First-principles data

Compound  System  Theory  Remark  Result
Hf₀.₅Zr₀.₅O₂ (polar orthorhombic Pca2₁) doped with Mg on 6.25% of the cation sublattice and charge-balanced by vacancies on 3.12% of O sites  (111) film, equibiaxial strain -2%, one SQS realization, cell contents Hf₁₅Zr₁₅Mg₂O₆₂  r2SCAN+rVV10  not checked against measurements  tr(ε^S)/3 (static, relative) 22.9; static relative permittivity εr along the film normal at constant strain 24.8; average high-frequency dielectric constant ε∞ 4.75; static dielectric constant along the long a axis at fixed strain 18.8; static relative permittivity εr along the b axis at constant strain 22.6; εcc(0) at fixed strain, c being the polar axis 27.5
tetragonal Hf₀.₅Zr₀.₅O₂:Ga,P (P42/nmc, 9.38% Ga and 9.38% P relative to all cations)  fully relaxed Hf₁₃Zr₁₃Ga₃P₃O₆₄ supercell, one special quasi-random structure  DFT-PBEsol  the same calculation in r2SCAN+rVV10 missed its lab check; the tetragonal cell is distorted, and is tetragonal only on average  tr(ε^S)/3 (static, relative) 27.3; smallest eigenvalue of the static εr tensor at zero strain change 23.7; intermediate principal static κ at fixed strain 26.4; highest principal static k value at fixed strain 31.8
tetragonal HfO₂ in P42/nmc with Al at 3.12% and Y at 3.12% of the cation sites and O vacancies at 1.56% of the O sites for charge neutrality  fully relaxed Hf₃₀AlYO₆₃ supercell, one special quasi-random structure  hybrid DFT (HSE06)  the same calculation in r2SCAN+rVV10 missed its lab check; the tetragonal cell is distorted, and is tetragonal only on average  tr(ε^S)/3 (static, relative) 28.9; smallest eigenvalue of the static εr tensor at zero strain change 18.4; intermediate principal static κ at fixed strain 31.7; highest principal static k value at fixed strain 36.5
Sr,W-codoped polar orthorhombic Hf₀.₅Zr₀.₅O₂ (Pca2₁) with 6.25% Sr and 6.25% W on the cation sites  fully relaxed Hf₁₄Zr₁₄Sr₂W₂O₆₄ supercell, one special quasi-random structure  r2SCAN+rVV10  -  tr(ε^S)/3 (static, relative) 25.7; static dielectric constant along the long a axis at fixed strain 21.7; static relative permittivity εr along the b axis at constant strain 28.2; εcc(0) at fixed strain, c being the polar axis 27.1
tetragonal (P42/nmc) HfO2 with La on 12.5% of the cation sites and compensating vacancies on 3.12% of the O sites, with the dopants filling adjacent cation planes in turn, normal to the polar phase's b axis  stress-free, Hf28La4O62 cell  DFT-PBEsol  the same calculation in r2SCAN+rVV10 missed its lab check; the tetragonal cell is distorted, and is tetragonal only on average  tr(ε^S)/3 (static, relative) 30.8; smallest eigenvalue of the static εr tensor at zero strain change 28.7; intermediate principal static κ at fixed strain 30.2; highest principal static k value at fixed strain 33.4
perovskite KTaO3  (110) film at 0% biaxial strain, space group Pm-3m, pseudocubic axes a ≤ b, single domain at 0 K and fixed strain  r2SCAN+rVV10 with PBEsol's Born charges and ε∞  this method missed its lab check; the soft mode is very sensitive to the pseudopotentials  average static dielectric constant 220; total (electronic + ionic) out-of-plane dielectric constant 225; static κ along the a axis 222; static permittivity in the b direction 222; zero-frequency relative permittivity for E ∥ c 218
perovskite CaTiO3 with 2 Na for Ca and 1 O vacancy in 8 formula units  lowest arrangement found, stress-free, space group P1, pseudocubic axes a ≤ b ≤ c, single domain at 0 K and fixed strain  DFT (LDA)  the same calculation in r2SCAN+rVV10 missed its lab check; the perovskite cell's tilts and polarity may come from its cation order; the cell is polar, so this may be a frozen ferroelectric's response; r2SCAN+rVV10 overestimates undoped CaTiO3's permittivity  average static dielectric constant 106; static κ along the a axis 82.3; static permittivity in the b direction 73.2; zero-frequency relative permittivity for E ∥ c 162
polar orthorhombic (Pca21) HfO2 with Y on 6.25% of the cation sites and compensating vacancies on 1.56% of the O sites, with the dopants filling adjacent cation planes in turn, normal to the polar phase's b axis  stress-free, Hf30Y2O63 cell  DFT (LDA)  -  tr(ε^S)/3 (static, relative) 21.4; static dielectric constant along the long a axis at fixed strain 19.0; static relative permittivity εr along the b axis at constant strain 22.9; εcc(0) at fixed strain, c being the polar axis 22.3